DFT results

crystal & symmetry & method & result \\
\hline
PdLa$_2$SiO$_6$ & Pnma & r²SCAN+rVV10 & net magnetization 0.00 μB per atom \\
Bi2Mg10Te7 & C2 & r²SCAN+rVV10 & ΔH$_f$ -0.80 eV/atom \\